Simulation summary

Task: estimate the r2SCAN+U result for LiCuO2 in P21/c.
Answer: bulk modulus 88 GPa